With r2SCAN+rVV10 on r2SCAN geometries, we obtain for interstitial Mg in amorphous In₂O₃ (net charge +2, mean of the cells) (remark: not checked against measurements; a learned potential made the glass) an energy barrier to migrate 10 Å from the most stable site of 2.04 eV.
Calculations on an extra Cu atom in amorphous TiSi2O6 (charge +1, mean over cells) with HSE06 on r2SCAN geometries (remark: not checked against measurements; a learned potential made the glass) yield an energy barrier to migrate 10 Å from the most stable site of 0.85 eV.
Calculations on interstitial Cu in amorphous InGaZnO₄ (net charge +1, mean of the cells) with DD-PBE0 on r2SCAN geometries (remark: not checked against measurements; a learned potential made the glass; a lower path may be missing) yield an energy barrier to migrate 10 Å from the most stable site of 1.78 eV.
With r2SCAN meta-GGA, we obtain for an extra Ni atom in hydrogenated amorphous silicon nitride (SiN:H) with 20% H (charge 0, mean over cells) (remark: not checked against measurements; the glass is a bond-switching model) an energy barrier to migrate 10 Å from the most stable site of 2.18 eV.
Calculations on one In interstitial in FSG (SiOF) with 7% F (net charge +1, mean of the cells) with r2SCAN+rVV10 on r2SCAN geometries (remark: not checked against measurements; the glass is a bond-switching model) yield an energy barrier to migrate 10 Å from the most stable site of 1.07 eV.
Calculations on an Mo atom inserted into amorphous SiBCN containing 8% H (net charge 0, mean of the cells) with PBEsol on r2SCAN geometries (remark: not checked against measurements; the glass is a bond-switching model; the guest binds to a flaw of the glass in some cells; a lower path may be missing) yield an energy barrier to migrate 10 Å from the most stable site of 5.02 eV.
Calculations on interstitial Cu in amorphous SnO₂ (net charge +1, mean of the cells) with DD-PBE0 on r2SCAN geometries (remark: not checked against measurements; a learned potential made the glass; charge or spin leaves the guest in some cells; an electronic state is unsure; may be too low, as a lower state was found) yield an energy barrier to migrate 10 Å from the most stable site of 1.97 eV.
Calculations on an extra Al atom in silicon-rich hydrogenated amorphous silicon nitride (SiN:H) with 13% H (charge +1, mean over cells) with HSE06 on r2SCAN geometries (remark: not checked against measurements; the glass is a bond-switching model) yield an energy barrier to migrate 10 Å from the most stable site of 3.32 eV.
With r2SCAN meta-GGA, we obtain for an extra La atom in amorphous sp²-bonded BN (net charge +1, mean of the cells) (remark: not checked against measurements; the glass is a bond-switching model; charge or spin leaves the guest in some cells; a lower path may be missing) an energy barrier to migrate 10 Å from the most stable site of 4.02 eV.
With DD-PBE0 on r2SCAN geometries, we obtain for interstitial K in amorphous InGaZnO₄ (net charge +1, mean of the cells) (remark: not checked against measurements; a learned potential made the glass; a lower path may be missing) an energy barrier to migrate 10 Å from the most stable site of 3.09 eV.
With r2SCAN meta-GGA, we obtain for interstitial Cs in amorphous InGaZnO₄ (net charge +1, mean of the cells) (remark: not checked against measurements; a learned potential made the glass; a lower path may be missing) an energy barrier to migrate 10 Å from the most stable site of 3.84 eV.
Calculations on an extra cobalt atom in organosilicate glass (SiCOH) in which every Si bears one methyl group (net charge 0, mean of the cells) with HSE06 on r2SCAN geometries (remark: not checked against measurements; the glass is a bond-switching model; charge or spin leaves the guest in some cells; an electronic state is unsure; a lower path may be missing; a saddle is unconfirmed) yield an energy barrier to migrate 10 Å from the most stable site of 2.17 eV.
Calculations on interstitial Ga in amorphous AlN (net charge +1, mean of the cells) with r2SCAN meta-GGA (remark: not checked against measurements; a learned potential made the glass; charge or spin leaves the guest in some cells; a lower path may be missing) yield an energy barrier to migrate 10 Å from the most stable site of 3.64 eV.
With PBEsol on r2SCAN geometries, we obtain for interstitial Mo in amorphous Si₄O₅N₂ (net charge 0, mean of the cells) (remark: not checked against measurements; a learned potential made the glass; a lower path may be missing) an energy barrier to migrate 10 Å from the most stable site of 3.68 eV.
With PBEsol on r2SCAN geometries, we obtain for interstitial Mo in amorphous InGaZnO₄ (net charge +5, mean of the cells) (remark: not checked against measurements; a learned potential made the glass; charge or spin leaves the guest in some cells; a saddle is unconfirmed; a lower path may be missing) an energy barrier to migrate 10 Å from the most stable site of 6.62 eV.
Calculations on interstitial Li in amorphous Si₃N₄ (net charge +1, mean of the cells) with PBEsol on r2SCAN geometries (remark: not checked against measurements; a learned potential made the glass; the guest binds to a flaw of the glass in some cells) yield an energy barrier to migrate 10 Å from the most stable site of 2.14 eV.